| Crystal | Symmetry | Case | Theory | Result |
|---|---|---|---|---|
| GaAuCaO4 | P2_1/c, no. 14 | - | r2SCAN | mean atomic volume 12 Å^3/atom |
| TiO2 | C2/c | - | DD-r²SCANH | lowest direct band-to-band transition energy minus band gap in DD-r2SCANH 0.03 eV |
| WNbCN | Pmm2, no. 25 | - | r2SCAN | shear modulus 256.2 GPa; Young's modulus 623 GPa |
| Pt2Ir3P2 | P4/nmm, no. 129 | - | r²SCAN+rVV10 | density 16.42 g/cm^3; energy of cohesion 6.40 eV atom⁻¹; DOS at EF 0.295 per eV per atom |
| Ru2Cu4Si | Cm | - | r2SCAN | mean atomic volume 12 Å^3/atom |
| FeMn6 | I4/mmm, no. 139 | - | r2SCAN | net spin moment 0.0 μB/atom |
| L21 AlMnCo2 | - | (331) facet | r2SCAN | work function Φ 4.4 eV |
| B1 TaC | - | - | r2SCAN | net spin moment 0.0 μB/atom |